Simulation summary

Compound, Space group, Case, Theory, Aluminum-27 nuclear quadrupole coupling eQV_zz/h [MHz], Voronoi spin population of the atom [electrons]
wurtzite AlN, P63mc, "Ca on Al's site next to Y on Al's site, charge +1, spin 1, about Cs symmetry, nucleus: Al with 4 N at 1.85 to 1.90 Å, 1.9 Å from the atom with the most spin, mean of 2 alike", PBEsol on HSE06 geometries, 5.16, -0.002